DFT results

Crystal; Symmetry; Case; Functional; Remark; Result
a single Co adatom on one layer of pseudomorphic Co on Cu(100); -; -; RPBE; "not checked against measurements; the added element's arrangement is assumed"; "hopping diffusion barrier E_hop along the lowest-barrier direction 0.698 eV; surface exchange barrier 0.490 eV"
wurtzite GaN with Nd on 16.7% of the cation sites; -; stress-free, one quasi-random Ga40Nd8N48 cell; r2SCAN+rVV10; not checked against measurements; squared thickness-mode coupling factor k_t² 2.9 %
gaseous SeO2F; -; name: fluorodioxoselenium; ωB97M-V//ωB97X-D3(BJ); spin-contaminated; "O 2p contribution to the orbital from which the electron is removed in vertical ionisation 74 %; Se 4s contribution to the orbital from which the electron is removed in vertical ionisation 10 %; Se 4p contribution to the orbital from which the electron is removed in vertical ionisation 8 %; F 2p contribution to the orbital from which the electron is removed in vertical ionisation 5 %; √⟨r²⟩ of the orbital emptied upon vertical ionization 1.4 Å"
Rh; Fm-3m, cubic; tensile loading in the [100] direction, uniaxial stress state; DFT (PBEsol); -; "σ_true (tension, ε = 1%) 3.45 GPa; σ_true (tension, ε = 2.5%) 8.42 GPa; σ_true (tension, ε = 5%) 16.1 GPa; σ_true (tension, ε = 7.5%) 22.8 GPa; σ_true (tension, ε = 10%) 28.2 GPa"
the gas-phase reaction SbBr3 + HF → SbFBr2 + HBr; -; -; CCSD(T)//PBE0-D3(BJ); not checked against measurements; enthalpy change of the reaction at 298 K 31.2 kJ/mol
β-ZrF4(100) surface; -; ligand transfer F* + TiCl4 → Cl* + TiFCl3, which hands Cl to a top Zr atom (originally bonded to 6 F), periodic surface cell, 1.54 nm² in area; r2SCAN+rVV10; "this method missed its lab check on barriers; a higher saddle may lie on the way; a lower path may exist; the saddle may be that of another motion"; "ΔE‡ relative to the adsorbed state 0.45 eV; ΔETS (relative to the separated reactants) -0.52 eV; barrier for the reverse step, starting from the adsorbed products 0.08 eV; overall activation barrier including product desorption (maximum energy increase from any state to a subsequent one) 1.01 eV"
sinoite (Si2ON2); -; K_Si center, growth conditions chosen to minimise the dopant's formation energy, chemical potentials of -1.05 eV (K) and -1.6 eV (Si) referenced to the elements; r2SCAN with HSE06 band edges; "not converged with the cell's size; not checked against measurements"; "defect formation energy of the +2 charge state for EF at the valence band edge 7.55 eV; defect formation energy of the +1 charge state for EF at the valence band edge 8.64 eV; defect formation energy of the 0 charge state for EF at the valence band edge 10.45 eV; defect formation energy of the -1 charge state for EF at the valence band edge 11.77 eV; defect formation energy of the -2 charge state for EF at the valence band edge 14.51 eV; defect formation energy E^f for a mid-gap Fermi level 7.90 eV"
bare non-crystalline InGaZnO4; -; "surface Ga atom (bonded to 4 O, and to S of the adsorbate; 1.7 Å below the adsorbate-free surface's top heavy atom) beside intact adsorbed H2S, θ = 0.86 nm⁻²"; PBEsol ΔSCF on r2SCAN+rVV10 geometries; "its lab check passed, but had no case like this; one small patch, and a learned potential made the glass; its calibration, in a metal, may not carry over; at best metastable, as a reacted form is lower"; gallium 2p3/2 ionisation energy referred to the adsorbate-free surface's vacuum level after calibration against a single measured line 1122.64 eV
vanadium on W's site in free-standing monolayer WS2 (2H) under 2% biaxial tension; -; -; hybrid DFT (HSE06); such sites, shapes and spins missed their lab check; "nearest-neighbor V–S distance in charge state -1 2.36 Å; net atomic charge of V from Bader analysis, charge state -1 1.47 e"
Si-substituted InP (F-43m, 3.12% Si occupancy on the P site, 6.1×10²⁰ cm⁻³); -; ordered doping with neutral centers, lattice parameters constrained to undoped r2SCAN+rVV10 values, excluding spin-orbit coupling; TASK on r2SCAN geometries; not checked against measurements; "host-core-aligned shift of the valence band maximum (VBM) with doping 0.155 eV; spectral weight retained by the valence band edge 89 %; atom-projected weight of Si at the valence band edge EV 5.9 %; CBM energy of the doped crystal relative to the pristine CBM, after alignment at the host cores 0.082 eV; spectral weight retained by the conduction band edge 96 %; Si character at the bottom of the conduction band 0.7 %"
borophosphosilicate glass with a 3:2:14 molar ratio of boron to phosphorus to silicon (model composition Si28B6P4O75); -; one Cl2 molecule, site: bottleneck of one cell, ring atoms: 6 Si, 1 B, 1 P, 8 O, center to nearest atom of undisturbed glass: 1.83 Å, closest contact: Cl–O 2.69 Å; r2SCAN+rVV10; "the glass is a bond-switching model; a lower path may be missing"; "hop length d over the migration barrier 3.3 Å; Δr_max of the glass atoms (initial to final state of the jump) 1.1 Å; diffusion barrier of that individual hop from its less stable site, with coarser settings 0.18 eV; energy barrier for that single jump from its lower-energy side at coarser settings 1.75 eV"
the aqueous cleavage of the Sn-O bond of Sn(CH3)(OH)2-OSn(OH)2CH3 (a cluster model of a tin-oxo resist) by HF with H3O⁺; -; 3 further explicit waters, etchant at 1 mol/L, its parts already together, a path on which the metal first binds the new group; PBE0-D3(BJ)/SMD//B3LYP-D4; "this method missed its lab check; the change with temperature is unreliable; the metal has fewer neighbors than in many solids, so may react far more easily than its film; the metal may hold too few waters; ωB97M-V's barriers on metals are below measured ones; forms with a further bridge, which can be much lower, were left out"; log10 of the Eyring rate constant per bond (s⁻¹) at 80 °C and 1 M preassociated etchant 7.0
reaction CH2CHCH2* + O* → CH2CCH2* + OH* on the Mo(321) surface; -; -; harmonic transition-state theory on optB88-vdW//rev-vdW-DF2; the same calculation in rev-vdW-DF2 missed its lab check on barriers; "base-10 logarithm of the per-site forward rate constant in s⁻¹ at 200 °C and unit coverages -4.2; base-10 logarithm of the per-site forward rate constant in s⁻¹ at 300 °C and unit coverages -1.3; base-10 logarithm of the per-site forward rate constant in s⁻¹ at 400 °C and unit coverages 0.8; log10 of the backward rate constant in site⁻¹ s⁻¹ at 300 °C and unit coverages 5.2"
4H-SiC; P63mc, hexagonal; Cr_Si center, 4H polytype, charge 0, spin 1, on the quasi-cubic site of Si, about C3v symmetry, nucleus: Cr with 4 C at 1.94 to 1.97 Å, part of the defect and with the most spin; PBEsol on HSE06 geometries; -; net unpaired spin inside the atomic Voronoi polyhedron 1.954 electrons
Si3N4 on Si(001); -; "Si atom (bonded to 1 H at 1.46 Å and 3 N at 1.68 to 1.72 Å; 1.9 Å into the amorphous Si3N4 from the interface) in a stack"; PBEsol ΔSCF on HSE06 geometries; "atoms' shifts narrowly missed their lab check; one small model of the interface; the frozen core made Si's shifts 12% too large in test molecules; includes this model's interface dipole"; "Si 2p binding energy shift relative to the average inside the Si layer 1.40 eV; Si 2p XPS shift (initial-state part, referenced to the average peak position inside the Si) 0.26 eV; total minus initial-state Si 2p core-level shift (both relative to the mean line inside the Si) 1.14 eV"
C; Fd-3m; Zr on C's site; hybrid DFT (HSE06); "less sure for a partly filled d or f shell; the host's gap may be too narrow; not converged with the cell's size"; "(0/+1) donor level above the valence band 0.47 eV; (0/+1) donor level below the conduction band 4.83 eV; (-1/0) acceptor level above the valence band 4.79 eV; (-1/0) acceptor level below the conduction band 0.51 eV"
monoclinic Ga2O3; -; Ga_i center, M_tot = 1 μ_B at q = +2, M_tot = 0 μ_B at q = +1; DD-r2SCAN; "one charge is never the lowest (negative U); such barriers missed their lab check, and real ones can be far lower"; ΔEb for e⁻ capture (Marcus), initial charge state +2 0.00 eV
amorphous In-Ga-Zn oxide (In:Ga:Zn = 2:2:1); -; "O atom (bonded to 1 In, 1 Ga and 1 Zn; 1.67 Å from the defect) at interstitial H (charge +1; as a hydroxyl; nearest metals Ga at 2.3 Å, Ga at 2.4 Å, Ga at 2.6 Å, Zn at 2.7 Å and In at 2.7 Å)"; LAK on r2SCAN geometries; "such values missed their lab check; a learned potential made the glass"; oxygen-17 quadrupolar coupling C_Q 3.99 MHz
gaseous TiCl3(OH)⁺; -; doublet, cation of: trichloro(hydroxo)titanium; ωB97X-D3(BJ); -; "maximum Hirshfeld net spin (α − β) at any one chlorine centre 0.50; Hirshfeld spin density on the hydroxide ligand 0.00"
(2×1)-reconstructed Si0.5Ge0.5(100) surface with each dimer atom capped by a single hydrogen atom; -; reaction Si-H* + WF6 → Si-WF5* + HF (ligand exchange on a hydrogen-ended surface), slab model with a 1.22 nm² lateral cell; r2SCAN+rVV10; one random arrangement of the alloy; d_W-Si (new bond, final state) 2.55 Å
CaZrO3 with the perovskite structure; -; space group Pnma, zero stress, pseudocubic axes with a ≤ b ≤ c; PBEsol on r2SCAN+rVV10 geometries; this method missed its lab check; "electronic contribution to the permittivity along a 4.63; ion-clamped dielectric constant along b 4.71; optical-frequency dielectric constant for E ∥ c 4.71"
6-cation-layer brookite TiO2(001) slab in vacuum; -; orientation given for a 9.2 × 5.4 × 5.1 Å bulk cell, top and bottom each with 2 × (O exchanged for 2 F) per 50 Å²; r2SCAN+rVV10; not checked against measurements; "Δd_1,2/d_bulk (cation layers counted from the higher-vacuum-level face) 0.6 %; Δd_2,3/d_bulk (cation layers counted from the higher-vacuum-level face) -0.2 %; Δd_3,4/d_bulk (cation layers counted from the higher-vacuum-level face) -0.3 %; Δd_4,5/d_bulk (cation layers counted from the higher-vacuum-level face) -0.2 %; Δd_5,6/d_bulk (cation layers counted from the higher-vacuum-level face) 0.4 %"
H-decorated Σ11 (113)[1-10] STGB of FCC Ir; -; interstitial solute, areal density 8.16 nm⁻²; DFT (r2SCAN); -; "shortest H–Ir interatomic distance 1.74 Å; net Bader charge of the H solute atom -0.10 e; additional expansion perpendicular to the boundary plane vs. the clean boundary 0.17 Å"
aq. reaction producing SiCl(OH)(SiH3)2 + SiH3Cl from Cl2 + Si(OH)(SiH3)3; -; 1 M in pure H2O, no dissociation, no explicit solvent waters; LC-ωPBE-D3(BJ)/SMD//B3LYP-D4; checked against only a few measurements; reaction free energy at 25 °C -372.2 kJ/mol
Pca2₁ ZrO2 with Y on 3.12% and Ta on 3.12% of the cation sites; -; relaxed lattice parameters and positions (zero stress), one Zr30YTaO64 SQS, no configurational averaging; DFT (r2SCAN); not checked against measurements; one third of the trace of the optical dielectric tensor 5.03
Ni solute at the Σ5(310)[001] STGB in fcc Ag; -; solute coverage of one atom per 1.07 nm²; DFT (r2SCAN); this method missed its lab check; E_seg,min (from a bulk Ag substitutional site, negative if bound) -0.31 eV
gaseous ZrI; -; -; r2SCAN-D4//PBE0-D3(BJ); spin-orbit coupling is treated only roughly; BS-doublet energy relative to the quartet state 26.6 kJ/mol
freestanding (11-20)-oriented α-Al2O3 (corundum structure, R-3c) film 10 cation layers thick; -; pristine surface, indexed using lattice parameters 4.8, 4.8 and 13.0 Å; r2SCAN+rVV10; not checked against measurements; "ECoN in cation layer 1 from the surface (mean of both sides) 4.5; ECoN in cation layer 2 from the surface (mean of both sides) 5.8; ECoN in cation layer 3 from the surface (mean of both sides) 5.8; ECoN in cation layer 4 from the surface (mean of both sides) 5.8; ECoN in cation layer 5 from the surface (mean of both sides) 5.8"
non-crystalline In-Ga oxide of metal composition In:Ga = 1:5; -; "O atom (bonded to 1 In and 2 Ga; 2.74 Å from the defect) at interstitial H (charge -1; as H on metal; nearest metals Ga at 1.6 Å, Ga at 2.6 Å, Ga at 3.1 Å, Ga at 3.2 Å and Ga at 3.3 Å)"; HSE06 on r2SCAN geometries; "such values missed their lab check; a learned potential made the glass; usually not the lowest form at this charge"; oxygen-17 quadrupolar coupling C_Q 4.65 MHz
ZrO2 in the tetragonal P42/nmc phase with 6.25% gadolinium and 6.25% tantalum substitution on the cation sublattice; -; relaxed lattice parameters and positions (zero stress), one Zr28Gd2Ta2O64 SQS, no configurational averaging; r2SCAN+rVV10; -; "effective coordination of Gd atoms 7.8; average bond length of Gd 2.337 Å; effective coordination of Zr atoms 6.6; average bond length of Zr 2.153 Å; effective coordination of Ta atoms 4.8; average bond length of Ta 1.957 Å"
gaseous PtI; -; name: platinum monoiodide; ωB97X-D3(BJ); -; r(Pt-I) 2.487 Å
polar Pca2₁ phase of ZrO2 with 3.12 cat.% Ba and compensating vacancies on 1.56% of O sites; -; (001)-oriented film at +1% epitaxial strain, biaxial, one Zr31BaO63 special quasirandom structure, uniform switching through the Pbcm phase, oxygen ions passing through the cation planes; HSE06 on r2SCAN+rVV10 geometries; -; calculated Eg (at the transition state) 4.72 eV